## K2PbSeTe (P-1), Sn substituting for Pb, 1 in 6
DFT-PBEsol results
remark: doubtful: it relaxed to a cell whose proportions differ from the given one's by over 8%
substitution energy E_sub: -0.12 eV

## Pt4SrBaGeSb3 (I212121, No. 24)
SevenNet-l3i5 (machine-learned potential) results
remark: doubtful: the cell and its end members may not have kept one structure
enthalpy of mixing ΔH_mix from the P-4m2 end members Ba2Pt4GeSb3 and Sr2Pt4GeSb3: -1.827 meV/atom

## Y6As2Sb3Bi (P-1, No. 2), selenium incorporated on the antimony sublattice (site 2 of 2), 1/12 substitution
HSEsol results
mean density of states in a window of roughly ±0.4 eV centred on EF: 0.110 states/eV per atom

## barium hexafluoroiridate(IV) (R-3m, No. 166), lanthanum incorporated on the barium sublattice, 1/8 substitution
DFT-PBEsol results
substitution energy E_sub: -1.58 eV

## KMnSbI6 (P312)
r2SCAN+rVV10 results
largest local spin magnetic moment μ_spin: 4.644 Bohr magnetons

## ZnBa2, thin (110)-oriented layer, ~12 Å thick, outermost Ba replaced by Hf
DFT-PBEsol results
workfunction: 3.65 eV

## GaInSb2 (Pmc21, No. 26), (110) slab, t_film = 11.6 Å
r2SCAN+SOC results
remark: doubtful: it includes the strain energy of another functional's geometry
surface energy σ: 0.43 J/m^2

## Pt2Se3Te (P1, No. 1), neutral platinum on the tellurium site (site 2 of 2), 36-atom host supercell
r2SCAN+D3(BJ) results
mean density of states in a window of roughly ±0.4 eV centred on EF: 0.215 states/eV per atom

## ZnPd2Sc3 (P4/mmm, No. 123), (110) slab, t_film = 7.0 Å
DFT-r2SCAN results
remark: doubtful
mean density of states in a window of roughly ±0.2 eV centred on EF: 0.702 states/eV per atom

## ScPdGa (P-6m2), (11-20) surface, 13.1 Å film
r2SCAN-L results
remark: doubtful: it includes the strain energy of another functional's geometry
surface energy σ: 1.49 J/m^2

## NbK3Se2Te2 (Fmm2, No. 42), neutral niobium vacancy, 32-atom host supercell
DFT-r2SCAN results
remark: doubtful: the result may have an error that comes from the set-up or the analysis
average outward displacement of the defect's nearest neighbors: -0.685 angstrom

## InSnI3 (R-3), neutral Sn vacancy, 30-atom cell
DFT-r2SCAN results
calculated max. energy gap near EF: 0.987 eV
calculated highest occupied to lowest unoccupied eigenvalue gap: 0.854 eV

## RuSr2LiO6 (Fm-3m, No. 225), neutral lithium on the ruthenium site, 40-atom simulation cell, with respect to the elemental phases
DFT-r2SCAN results
formation enthalpy: 8.10 eV

## Zn4Mg3O7 (C2/m, No. 12), neutral zinc vacancy (site 1 of 2), 42-atom host supercell
mBEEF results
M_tot per cell: 2 Bohr magnetons
largest local spin magnetic moment μ_spin: 0.196 Bohr magnetons

## AlIrNbLi (F-43m, No. 216), (110) slab, t_film = 6.5 Å
vdW-DF-C09 results
remark: doubtful: it includes the strain energy of another functional's geometry
surface energy σ: 2.61 J/m^2

## Hg3CdS2Te2 (R3m, No. 160), neutral cadmium vacancy, 32-atom simulation cell, with respect to the elemental phases
optB88-vdW results
remark: doubtful: it includes the strain energy of another functional's geometry
formation enthalpy: 1.00 eV

## GaNb4Sb2 (I4/mcm, No. 140), (101) slab, t_film = 6.7 Å
HISS results
workfunction: 4.10 eV

## α-bismuth ferrite
RS-DDH results
calculated max. energy gap near EF: 2.670 eV
calculated highest occupied to lowest unoccupied eigenvalue gap: 2.670 eV
largest local spin magnetic moment μ_spin: 3.955 Bohr magnetons
experiment: ordered moment 3.8 μB (for Fe, approximate)

## CuYSe2 (P21/c, No. 14), lanthanum incorporated on the yttrium sublattice, 1/8 substitution
DFT-HSE06 results
remark: doubtful: it includes the strain energy of another functional's geometry
substitution energy E_sub: -0.39 eV

## Mo3WC4 (Pmn21, No. 31), (100) slab, t_film = 7.2 Å
DFT-r2SCAN results
average nearest-neighbor distance ⟨dNN⟩: 2.112 angstrom
film thickness measured between the outermost atomic centers: 5.636 angstrom
smallest interatomic separation: 2.026 angstrom

## Zn2CdS2Se (P63mc, No. 186), (10-10) slab, t_film = 6.8 Å
HSEsol results
conduction band minimum below the vacuum level: 3.73 eV

## TaHf3S2Se6 (P2/m, No. 10), neutral selenium vacancy (next to 1 Hf and 2 Ta), 36-atom simulation cell, with respect to the elemental phases
vdW-DF-C09 results
remark: doubtful: it includes the strain energy of another functional's geometry
formation enthalpy: 2.87 eV

## YCa4Se5 (I4/m, No. 87), (100) slab, t_film = 9.2 Å
DFT-PBEsol results
remark: doubtful
mean density of states in a window of roughly ±0.2 eV centred on EF: 0.376 states/eV per atom

## Co3Fe2Ge (P-3m1, No. 164)
r2SCAN+rVV10 results
magnetic moment: 1.81 Bohr magnetons per atom